Compound & Symmetry & Method & Volume [Å3/atom] \\
\hline
IrSiZr & P$\bar{6}$2m & r2SCAN meta-GGA & 16.0 \\
LaPd$_{2}$Zn$_{3}$ & P6/mmm & r2SCAN meta-GGA & 18.1 \\
Zr2Pt4Al3 & Cmce & r2SCAN meta-GGA & 16.6 \\
FePdGa2 & P4/mmm & r2SCAN meta-GGA & 13.4 \\
ScMnPt6 & P4/mmm & r2SCAN meta-GGA & 15.4 \\
Zr5H8 & I4/m & r2SCAN meta-GGA & 10.5 \\
Au$_{2}$RhY$_{3}$Zn$_{3}$ & P$\bar{6}$2m & r2SCAN meta-GGA & 20.1 \\
Hf5TiIn6 & Immm & r2SCAN meta-GGA & 21.0 \\
Ga$_{2}$NbV$_{2}$ & P4/mbm & r2SCAN meta-GGA & 15.1 \\
Hg3SnO2F6 & P-3m1 & r²SCAN+rVV10 & 17.4 \\
As$_{4}$PS$_{3}$Y$_{8}$ & R$\bar{3}$m & r2SCAN meta-GGA & 23.1 \\
IrB (iridium monoboride) & Cmcm & r2SCAN meta-GGA & 11.5 \\
Ca$_{2}$F$_{8}$Mo & C2/m & r²SCAN+U & 14.6 \\
EuMnO$_{4}$Sr & I4mm & r²SCAN+U & 12.9 \\
CeMo$_{2}$O$_{8}$ (cerium(IV) molybdate) & P$\bar{3}$m1 & r²SCAN+rVV10 & 15.0 \\
Pb$_{2}$S$_{6}$TaTl$_{3}$ & C2/m & r²SCAN+rVV10 & 25.5 \\